DFT results

According to r²SCAN+rVV10, a film of hexagonal NbSe₂ (0001) on trigonal Ti₂O (0001) has an ideal work of separation (W_sep) of 3.03 J/m^2, a closest atomic contact across the interface of 2.46 angstrom and a Φ(film) − Φ(substrate) of 1.02 eV. At the r²SCAN with HSE06 band edges level, an YZn₁₂/4H-SiC (0001) stack (remark: this method failed its lab check) shows an n-type Schottky barrier of 1.32 eV and a p-type Schottky barrier of 1.82 eV. At the r²SCAN with hybrid band edges level, a-Sn₀.₉Al₀.₁O₁.₉₅ in contact with GaN (remark: a learned potential made the glass; this method failed a lab check: barrier for electrons) shows an electron barrier height of -0.88 eV. At the r²SCAN+rVV10 level, a film of rhombohedral LaAlO₃ (011̄2) on cubic Ni (100) (remark: an idealized interface; this method failed its lab check) shows a clamped-ion inverse interface capacitance of 2.3 m²/F and a frozen-ion interfacial contribution to the equivalent oxide thickness of 0.8 angstrom. According to r²SCAN+rVV10, a film of hexagonal BeO (101̄0) on rhombohedral RhF₃ (112̄0) has an ideal work of separation (W_sep) of 1.98 J/m^2, a closest atomic contact across the interface of 1.57 angstrom and an interface dipole potential step ΔV of -1.20 eV. At the r²SCAN level, a W/SiGe (001) stack shows an interface energy E_int of 1.76 J/m^2. According to r²SCAN+rVV10 with HSE06 band edges, the HfTe₂/ZrSe₂ monolayer contact (remark: this method failed a lab check: a barrier's change between two contacts, against spectra) has an n-type Schottky barrier of 0.241 eV and a p-type Schottky barrier of 0.801 eV. At the r²SCAN+rVV10 with HSE06 band edges level, monolayer SnSe2 on TaN(110) (remark: the sheet didn't stay whole; this method failed a lab check: a barrier's change between two contacts, against spectra) shows an n-type Schottky barrier of 0.063 eV and a p-type Schottky barrier of 1.372 eV. According to r²SCAN+rVV10 with HSE06 band edges, SiO₂ (100) (I4̄2d) contacted by monoclinic Cu₆Sn₅ (100) (remark: this method failed a lab check: a barrier's change between two metals on one substrate) has an n-type Schottky barrier of 3.22 eV and a p-type Schottky barrier of 4.60 eV. According to r²SCAN+rVV10, P4/nmm PrSF(001) on P-4m2 AlInAs2(100) [zincblende (110)] has an ideal work of separation (W_sep) of 0.95 J/m^2, a closest atomic contact across the interface of 2.37 angstrom and an interface dipole potential step ΔV of -0.73 eV. At the r²SCAN+rVV10 with HSE06 band edges level, a cubic Si (100)/hexagonal MoS₂ (0001) junction shows a band offset VBM(film) − VBM(substrate) of 0.26 eV and a band offset CBM(film) − CBM(substrate) of -0.07 eV. According to r²SCAN+rVV10, I4/m Ba2CaWO6(112) on R3m BaTiO3(11-20) has an ideal work of separation (W_sep) of 2.84 J/m^2, a closest atomic contact across the interface of 1.85 angstrom and an interface dipole potential step ΔV of 0.17 eV. At the r²SCAN+rVV10 level, Na(110) on Mo2N(100) (anti-anatase structure) (remark: this method failed its lab check) shows a separation work of 1.11 J/m^2, an effective work of adhesion min(W_sep, 2γ_metal) of 0.53 J/m^2 and a contact angle of 0 deg. At the r²SCAN+rVV10 with HSE06 band edges level, I222 Ag2BaSnS4(010) on Fm-3m Mg2Ge(111) shows a band offset VBM(film) − VBM(substrate) of -1.26 eV and a band offset CBM(film) − CBM(substrate) of -0.37 eV. According to r²SCAN, PdSb on Si(001) has an interface energy E_int of 0.60 J/m^2. At the r²SCAN+rVV10 level, a film of tetragonal Nb₃Si₂ (111) on rhombohedral Sb₂Te₃ (0001) shows a closest atomic contact across the interface of 2.65 angstrom and an interface dipole potential step ΔV of -0.63 eV. According to r²SCAN+rVV10, Cu3Au(111) on Nb2C(0001) (anti-CdI2 structure) has a separation work of 4.09 J/m^2, an effective work of adhesion min(W_sep, 2γ_metal) of 3.26 J/m^2, a contact angle of 0 deg and a metal–substrate distance of 2.24 angstrom. At the r²SCAN+rVV10 with HSE06 band edges level, a cubic GaAs (111)B/orthorhombic PbBr₂ (001) junction shows a band offset VBM(film) − VBM(substrate) of 2.07 eV. At the r²SCAN+rVV10 level, a film of orthorhombic Na₂S₅ (110) on cubic ZnRh₂O₄ (110) shows an ideal work of separation (W_sep) of 1.79 J/m^2, a closest atomic contact across the interface of 2.21 angstrom and an interface dipole potential step ΔV of -0.83 eV. According to r²SCAN+rVV10 with HSE06 band edges, cubic AlSb (100) contacted by cubic Pd (100) (remark: this method failed a lab check: a barrier's change between two metals on one substrate) has an n-type Schottky barrier of 1.10 eV and a p-type Schottky barrier of 0.46 eV. At the HSE06 + SOC level, Cd0.75Mg0.25Se/Hg0.5Mg0.5Se on ZnTe(001) shows a band offset CBM(second layer) − CBM(first layer) of -0.336 eV, a band offset VBM(first layer) − VBM(second layer) of -0.134 eV, a theoretical energy gap of the first layer of 1.843 eV and a theoretical energy gap of the second layer of 1.374 eV. According to r²SCAN+rVV10 with dielectric-dependent hybrid r²SCAN band edges, I-42d ZnGeAs2(101) on I-42d CdSiAs2(101), fit 2 (remark: not checked against measurements) has a band offset VBM(film) − VBM(substrate) of 0.31 eV and a band offset CBM(film) − CBM(substrate) of -0.25 eV. According to r²SCAN with HSE06 band edges, a C₄₉-TiSi₂/GaN (0001) stack (remark: this method failed its lab check) has an n-type Schottky barrier of 0.31 eV and a p-type Schottky barrier of 2.84 eV. At the r²SCAN level, crystalline WYN₂/a-ZrO₂, with 7 interfacial O atoms per nm² (remark: a learned potential made the glass) shows a metal work function after separation from the dielectric of 3.869 eV.